{"compound": "monoclinic HfO2", "space_group": "No. 14", "system": "point defect Cr_Hf", "method": "DD-RSH-CAM", "remark": "less sure for a partly filled d or f shell; this method missed its lab check", "(-1/-2) CTL above the VBM [eV]": 5.08, "(-1/-2) CTL below the CBM [eV]": 1.70}